We ran LDA on C18H4I4N4S4 [P-1] (remark: doubtful: it includes the strain energy of another functional's geometry) and found that its formation energy is 0.12 eV per atom.
When Hf2NbSi2Ge [Cmmm] is calculated with optB88-vdW (remark: doubtful: it includes the strain energy of another functional's geometry), the formation energy is -0.33 eV per atom.
We ran SevenNet-l3i5 (machine-learned potential) on CsCrSb2S7 [C2] and found that its formation energy is -0.40 eV per atom.
We ran optPBE-vdW on Cd7STe6 [R3m] (remark: doubtful: it includes the strain energy of another functional's geometry) and found that its formation energy is -0.45 eV per atom.
We ran PBEsol on MnPt5Co6 [Cmmm] and found that its formation energy is -0.04 eV per atom.
When RbNaZnS2 [C2/c] is calculated with MACE-MPA-0 (machine-learned potential), the formation energy is -1.03 eV per atom.
We ran rMS-RPBEl on ThSi2-type BaGe2 and found that its formation energy is -0.52 eV per atom.
We ran MACE-MPA-0 (machine-learned potential) on Cs2LuInI6 [P4/mmm] and found that its formation energy is -1.34 eV per atom.